Simulation summary

HSE06 hybrid DFT run on BeAg2SnS4 in I-4, (100) surface, 14.1 Å film finished: calculated VBM–CBM gap = 2.5 eV
r2SCAN meta-GGA run on IrBiP in P21/c, (001) surface, 8.8 Å film finished: surface formation energy = 1.2 J m⁻²
HSE06 hybrid DFT run on Ba2CuAu3P8 in C2 finished: calculated VBM–CBM gap = 0.7 eV
mBEEF run on Ga1 Ru4 Ti5 in P4/mmm, (110) facet, film thickness 8.7 Å finished: vacuum work function = 4.7 eV
MS-B86bl run on O3 Sr1 Zr1 in C2/c, (110) facet, film thickness 11.1 Å (remark: doubtful: it includes the strain energy of another functional's geometry) finished: surface formation energy = 1.3 J m⁻²
r2SCAN+rVV10 run on Sn2Te2Se in R-3m finished: lattice parameter along the a axis = 4.169 Å, lattice parameter c = 29.70 Å, theoretical density = 6.369 g/cm³, nearest-neighbor distance averaged over all atoms = 2.941 Å, average spacing between neighboring layers = 9.899 Å
DFT (PBEsol) run on Ag2 Au9 Sr3 in C2/m, neutral B in an interstitial position, pure-element reservoirs, 28-atom supercell finished: ΔEf = 1.5 eV
HISS run on Cs2NiBr5 in I4mm, (100) surface, 18.8 Å film finished: magnetization M = 0.1 Bohr magnetons per atom
DFT (PBEsol) run on Ge1 Mn3 in Pm-3m, (311) facet, film thickness 4.3 Å (remark: doubtful) finished: nearest-neighbor distance averaged over all atoms = 2.344 Å, z_max − z_min of the slab's atomic positions = 3.459 Å, shortest interatomic distance d_min = 2.222 Å
r2SCAN+D3(BJ) run on γ-H4NBr in P4/nmm, sheet, 1 layer finished: directional harmonic mean hole mass ⟨1/mh*⟩⁻¹ = 6.274 m₀
rVV10 run on Al3 Cu1 Hf2 Ni1 Pd1 Zr1 in Pm (remark: doubtful: it includes the strain energy of another functional's geometry) finished: E_mix (ref. Zr3PdNiCuAl3 and Hf3PdNiCuAl3, both P-6) = -0.637 meV/atom
PBEsol+DMFT run on Ni2 O4 Si1 in Fd-3m, Sc-for-Ni substitution, site fraction 1/16 finished: largest persistent d-electron local moment in the paramagnet = 1.883 Bohr magnetons, largest instantaneous d-shell magnetic moment = 1.916 Bohr magnetons
DFT (PBEsol) run on Al4 Ir5 Mo1 in P4/mmm, (101) facet, film thickness 8.6 Å finished: surface formation energy = 3.0 J m⁻²
rev-vdW-DF2 run on GeSb2Se4 in R3m, neutral Sb vacancy (site 2 of 2), 28-atom cell finished: mean outward displacement of first-shell atoms from the defect site = -0.011 Å, largest displacement magnitude among host-lattice atoms = 0.388 Å
PET-OMat-S (machine-learned potential) run on Ge1 Ir2 Mg4 Si1 in P-6m2 finished: E_f = -0.5 eV atom⁻¹
DFT (PBEsol) run on Pa3As4 in I-43d, Ge substituting for As, 1 in 16 finished: substitution energy = 1.0 eV
PET-OMAD-S (machine-learned potential) run on La6Sb3As2Te in C2/m, neutral La vacancy (next to 3 As and 3 Sb), 36-atom cell, from the pure elements finished: ΔEf = 3.5 eV
r2SCAN+SOC run on HfCuSiAs in P4/nmm, (100) surface, 7.2 Å film finished: density of electronic states g(E) within roughly 0.2 eV on either side of the Fermi level = 0.406 states/eV per atom
r2SCAN meta-GGA run on Ga1 In1 Rh4 Ti1 Zn1 in I-4m2 finished: density of electronic states g(E) within roughly 0.4 eV on either side of the Fermi level = 0.356 states/eV per atom, E_mix (ref. TiRh4Zn2Ga and TiRh4In2Ga, both P4/mmm) = 1.865 meV/atom
TM run on F8 Ni1 Y2 in C2/m, neutral Xe in an interstitial position, 33-atom supercell finished: total spin moment per cell = 6 Bohr magnetons, highest spin moment of any atom = 1.744 Bohr magnetons
PET-OMat-S+D3(BJ) (machine-learned potential) run on Na2In2SiS6 in Cc, Se substituting for S (site 1 of 6), 1 in 24 finished: substitution energy = 0.4 eV
r2SCAN meta-GGA run on Co4 Ni4 Pt5 in I4/m, (101) facet, film thickness 10.2 Å finished: vacuum work function = 4.8 eV
revPBE0 run on Ir1 Rb1 Te2 in R-3m, Co-for-Ir substitution, site fraction 1/7 finished: calculated largest spacing between adjacent energy levels near the Fermi level = 2.087 eV, calculated energy separation between the highest filled and lowest empty states = 2.087 eV
HSE06 hybrid DFT run on Ca2RhNi3Sb4 in C222, Fe substituting for Ni (4-fold site), 1 in 9 finished: density of electronic states g(E) within roughly 0.4 eV on either side of the Fermi level = 0.388 states/eV per atom, spin polarization near EF = 3.27 %, total spin moment per cell = 3.05 Bohr magnetons, highest spin moment of any atom = 3.166 Bohr magnetons
r2SCAN+D3(BJ) run on Ga1 In1 Se2 in P-6m2, S-for-Se substitution (site 2 of 4), site fraction 1/24 finished: substitution energy = -0.2 eV
r2SCAN meta-GGA run on Zr3Ti3GaSb2 in P-62m finished: lattice parameter along the a axis = 7.253 Å, lattice parameter c = 3.935 Å
PET-MAD-S 1.6 (machine-learned potential) run on Pb5 S4 Se1 in I4/m, (100) facet, film thickness 9.4 Å finished: surface formation energy = 0.3 J m⁻²
r2SCAN meta-GGA run on Au3 Pd12 Sb1 in P4/mmm finished: density of electronic states g(E) within roughly 0.4 eV on either side of the Fermi level = 1.000 states/eV per atom
DFT (PBEsol) run on Sb2 Sn1 Ti6, (10-10) surface slab, ~12 Å thick, indexed on the ordered crystal's axes, outermost Ti replaced by Zr finished: calculated VBM–CBM gap = 0.0 eV
SevenNet-l3i5 (machine-learned potential) run on Hf12 S3 Te1 in P1 finished: atomic volume = 20 Å³/atom
DFT (PBEsol) run on Zr2Ta2WC5 in C2/m, Ti substituting for Zr, 1 in 6 finished: density of electronic states g(E) within roughly 0.4 eV on either side of the Fermi level = 0.293 states/eV per atom
vdW-DF3-opt2 run on C1 Hf6 N1 in P-31c, neutral H in an interstitial position, 32-atom supercell finished: density of electronic states g(E) within roughly 0.4 eV on either side of the Fermi level = 0.704 states/eV per atom